{"compound": "Ta6CN5", "space_group": "R32", "method": "r2SCAN+rVV10", "volume [Å³/atom]": 10.8}